Simulation summary

Task: estimate the r2SCAN meta-GGA result for As substituting for Se (site 3 of 10) in a sheet of Hf2Sn2PtSe10 (5% As).
Answer: vacuum work function 5.79 eV

Q: What does DFT (PBEsol) give for the (11-20) surface plane of RhNb<sub>4</sub> [No. 166] (9.1 Å thick)?
A: The vacuum work function is 4.46 eV.

Q: What does optB88-vdW give for the (001) surface plane of ZrHf<sub>2</sub>CN<sub>2</sub> [No. 71] (9.7 Å thick)?
A: The vacuum work function is 3.25 eV.

Task: estimate the DFT-LDA result for the (010) surface plane of Al<sub>2</sub>CuAg<sub>2</sub> [No. 44] (7.5 Å thick).
Answer: vacuum work function 4.45 eV

Task: estimate the r²SCAN+D3(BJ)+SOC result for the (100) surface plane of InCu<sub>2</sub>Sc<sub>2</sub> [No. 127] (10.7 Å thick).
Answer: vacuum work function 3.52 eV

Q: What does r2SCAN meta-GGA give for the (100) surface of BaAg2InSn [Imm2] (9.4 Å film)?
A: The vacuum work function is 3.10 eV.

Task: estimate the r²SCAN+rVV10 result for the (110) surface plane of CuNi<sub>2</sub>Ti [No. 123] (6.4 Å thick).
Answer: vacuum work function 4.77 eV

Task: estimate the r2SCAN meta-GGA result for the (100) surface plane of Pb<sub>2</sub>Pt [No. 140] (13.9 Å thick).
Answer: vacuum work function 3.66 eV

Q: What does r2SCAN meta-GGA give for the (10-10) surface plane of GaY<sub>6</sub>Sb<sub>2</sub> [No. 189] (14.1 Å thick)?
A: The vacuum work function is 3.13 eV.

Task: estimate the DFT (PBEsol) result for the (110) surface plane of InNbTi<sub>2</sub> [No. 123] (7.1 Å thick).
Answer: vacuum work function 4.42 eV

Task: estimate the DFT (PBEsol) result for the (001) surface plane of AuTi<sub>2</sub> [No. 139] (22.3 Å thick).
Answer: vacuum work function 4.15 eV

Q: What does r2SCAN meta-GGA give for the (100) surface of Ag3Te [I4/mmm] (8.5 Å film)?
A: The vacuum work function is 4.47 eV.

Q: What does HISS give for the (110) surface plane of In<sub>4</sub>PdY<sub>5</sub> [No. 123] (7.4 Å thick)?
A: The vacuum work function is 3.66 eV.

Q: What does HISS give for the (10-10) surface of Pt3Bi4Te2 [P31m] (18.3 Å film)?
A: The vacuum work function is 4.83 eV.

Task: estimate the r2SCAN meta-GGA result for the (11-20) surface plane of InCuAgAu [No. 156] (4.5 Å thick).
Answer: vacuum work function 4.63 eV

Q: What does r²SCAN+D3(BJ) give for the (001) surface plane of W<sub>2</sub>Ca<sub>2</sub>N<sub>5</sub> [No. 12] (5.7 Å thick)?
A: The vacuum work function is 2.36 eV.

Task: estimate the MGGAC result for the (110) surface plane of Cu<sub>2</sub>PdPt [No. 225] (8.4 Å thick).
Answer: vacuum work function 5.24 eV

Q: What does HSE06 hybrid DFT give for the (11-20) surface plane of Co<sub>3</sub>Ru [No. 187] (5.1 Å thick) (remark: doubtful)?
A: The vacuum work function is 4.35 eV.

Task: estimate the TM result for the (100) surface plane of SnIr<sub>2</sub>LaSb [No. 129] (4.4 Å thick).
Answer: vacuum work function 3.76 eV

Task: estimate the HISS result for the (100) surface plane of BiZnBaSb [No. 139] (9.1 Å thick).
Answer: vacuum work function 3.72 eV

Task: estimate the r2SCAN meta-GGA result for a (001) slab of Rh<sub>2</sub>Ir (roughly 11 Å in thickness, outermost Ir sites occupied by Ni).
Answer: vacuum work function 4.98 eV

Task: estimate the optPBE-vdW result for a (101) slab of Al<sub>4</sub>Rh<sub>5</sub>Zr (~9 Å thick, indexed on the ordered crystal's axes, outermost Al replaced by In).
Answer: vacuum work function 4.15 eV

Q: What does r²SCAN+rVV10 give for the (101) surface plane of Al<sub>5</sub>Cu<sub>4</sub>Ni [No. 123] (8.7 Å thick)?
A: The vacuum work function is 4.49 eV.

Task: estimate the HSE06 hybrid DFT result for the (11-20) surface plane of scandium monotelluride (ScTe) [No. 194] (4.1 Å thick).
Answer: vacuum work function 3.71 eV

Task: estimate the DFT (PBEsol) result for the (110) surface plane of ZnNiCoTi [No. 216] (8.1 Å thick).
Answer: vacuum work function 4.48 eV

Task: estimate the HSE06 hybrid DFT result for the (11-20) surface plane of HfYN<sub>2</sub> [No. 166] (9.8 Å thick).
Answer: vacuum work function 2.80 eV

Q: What does HSE06 hybrid DFT give for the (10-10) surface of CoPt [P-3m1] (6.9 Å film) (remark: doubtful: the cells may differ in a second way, such as a distortion that only some of them made, so their differences needn't come from the stated change)?
A: The vacuum work function is 5.21 eV.

Q: What does TM give for the (100) surface plane of RhCa<sub>3</sub> [No. 62] (7.6 Å thick)?
A: The vacuum work function is 2.74 eV.

Q: What does optPBE-vdW give for a (001) slab of Sn<sub>2</sub>CuSr (roughly 9 Å in thickness, outermost Sn sites occupied by Al)?
A: The vacuum work function is 3.79 eV.

Task: estimate the BEEF-vdW result for a (0001) slab of vanadium (V) (roughly 11 Å in thickness, outermost V sites occupied by Ti).
Answer: vacuum work function 3.28 eV

Q: What does r2SCAN meta-GGA give for the (110) surface of Mg3Au2Zn [P4/mmm] (11.7 Å film)?
A: The vacuum work function is 4.06 eV.

Task: estimate the HSE06 hybrid DFT result for a (100) slab of Sn<sub>2</sub>ZnLu (roughly 8 Å in thickness, outermost Lu sites occupied by Sc).
Answer: vacuum work function 4.13 eV